Simulation summary

Within PET-OMAD-S (machine-learned potential), Sr3ZrSn2O9 (space group Cmmm) (biaxial ε∥ = -1%, (010) plane) is found to have an energy relative to the unstrained cell of 2.571 meV/atom and a mean in-plane stress, positive in tension of -3.087 GPa.
A 2D form of C (carbon) (in-plane uniaxial ε = -2%, ⊥ shortest lattice translation) was studied in DFT-HSE06 (remark: doubtful), where its work function equals 4.20 eV.